r2SCAN meta-GGA gives the (11-20) surface plane of Hf<sub>2</sub>S<sub>3</sub> (R-3) (t<sub>film</sub> = 12.1 Å) an average nearest-neighbor distance ⟨d<sub>NN</sub>⟩ of 2.496 Å, a film thickness (nucleus to nucleus) of 12.13 Å and a min. internuclear distance of 2.414 Å.